{"formula": "AuAlTe2", "sg": "I-42d", "xc": "DFT-r2SCAN", "remark": "without LO-TO splitting", "top optical phonon [cm⁻¹]": 310}
{"formula": "MgAg2GeS4", "sg": "I-4", "xc": "DFT-r2SCAN", "remark": "doubtful", "hole mass (harmonic mean over directions) [m_e]": 0.839}
{"formula": "Ca3Sn2PbTe6", "sg": "C2/m", "case": "+0.5% biaxial strain in the (001) plane", "xc": "TASK", "calculated smallest direct gap [eV]": 1.034}
{"formula": "ScSb3Se4TeS", "sg": "Pm", "xc": "r2SCAN+D3(BJ)-ATM", "hole mass (harmonic mean over directions) [m_e]": 0.297, "energy of mixing from ScSb3Se4Te2 and ScSb3Se4S2 in the Pm structure [meV/atom]": 23.35}
{"formula": "La3CuNi", "sg": "Cmcm", "xc": "DFT-r2SCAN", "density [g/cm³]": 6.749, "mean distance to the nearest neighbour [Å]": 3.052, "lattice constant a [Å]": 5.104, "lattice constant b [Å]": 20.38, "lattice constant c [Å]": 5.098, "mean distance from Cu to its 8 nearest neighbours [Å]": 3.087}
{"formula": "ZrCuIn", "sg": "P63/mmc", "xc": "PET-OMAD-S (machine-learned potential)", "volume [Å³ per atom]": 17.9}
{"formula": "TaW2Ti", "sg": "Imm2", "xc": "SOGGA", "density of states within about 0.4 eV of the Fermi level [states/eV per atom]": 0.896}
{"formula": "Ta3In", "sg": "P4/mmm", "xc": "DFT-HSE06", "volume [Å³ per atom]": 18.7}